First-principles data

compound, symmetry, system, theory, result
WNb2, P-3m1, "+1% biaxial strain in the (0001) plane, other dimensions held", DFT (PBEsol), mean density of states in a window of roughly ±0.2 eV centred on EF 0.918 states/eV per atom; strain energy per atom 5.134 meV per atom; ⟨σ∥⟩ (tension positive) 4.600 GPa
InAlO3, R3c, -, HSE06@PBE, theoretical minimum direct band gap 4.037 eV